Li3In3Ge2 (P63/mcm) was studied in r2SCAN meta-GGA, where its density equals 5.40 g/cm³, its energy above competing phases equals 227 meV/atom, its cohesive energy equals 2.57 eV/atom and its states at Fermi level equals 0.33 per eV per atom. Within r2SCAN meta-GGA, Ca2PbGe2SiO9 (P-1, triclinic) is found to have a density of 4.83 g/cm³, an energy above competing phases of 8 meV/atom and a cohesive energy of 5.45 eV/atom. oxygen difluoride (OF2) (Aea2, orthorhombic) was studied in r2SCAN+rVV10, where its density equals 2.16 g/cm³, its energy above competing phases equals 88 meV/atom and its cohesive energy equals 1.56 eV/atom. TaOsAs (Pnma, orthorhombic) was studied in r2SCAN+rVV10, where its density equals 16.14 g/cm³, its energy above competing phases equals 249 meV/atom, its cohesive energy equals 6.79 eV/atom and its states at Fermi level equals 0.24 per eV per atom. In experiments on CdSiAs2 (chalcopyrite, I-42d), the density is 5.12 g/cm³ (298 K, X-ray). Within r2SCAN+rVV10, CdSiAs2 (P-42c) is found to have a density of 5.08 g/cm³, an energy above competing phases of 58 meV/atom and a cohesive energy of 3.20 eV/atom. V4Tc3Ni (Im-3m) was studied in r2SCAN meta-GGA, where its density equals 8.66 g/cm³, its energy above competing phases equals 77 meV/atom and its states at Fermi level equals 0.85 per eV per atom. Within r2SCAN meta-GGA, ScZr2Pd (Cmcm, orthorhombic) is found to have a density of 6.57 g/cm³, an energy above competing phases of 79 meV/atom, a cohesive energy of 5.25 eV/atom and a states at Fermi level of 0.82 per eV per atom. As measured, ScAlO3 (perovskite, Pnma) has a density of 4.28 g/cm³. scandium orthoaluminate (ScAlO3) (P6_3cm, hexagonal) was studied in r2SCAN meta-GGA, where its density equals 3.89 g/cm³, its energy above competing phases equals 12 meV/atom and its cohesive energy equals 6.80 eV/atom. Within r2SCAN meta-GGA, Ta3O (R-3c, rhombohedral) is found to have a density of 15.76 g/cm³, an energy above competing phases of 210 meV/atom, a cohesive energy of 7.57 eV/atom and a states at Fermi level of 0.63 per eV per atom. Within r2SCAN+rVV10, CsAg3Hg2SnAs4Se12 (P-42c, tetragonal) is found to have a density of 5.16 g/cm³, an energy above competing phases of 131 meV/atom and a cohesive energy of 2.79 eV/atom. BiAuO3 (Pbcm, orthorhombic) was studied in r2SCAN meta-GGA, where its density equals 10.16 g/cm³, its energy above competing phases equals 5 meV/atom and its cohesive energy equals 3.60 eV/atom. Within r2SCAN meta-GGA, NiBeSi (P4/nmm, tetragonal) is found to have a density of 4.80 g/cm³, a cohesive energy of 4.61 eV/atom and a states at Fermi level of 0.42 per eV per atom.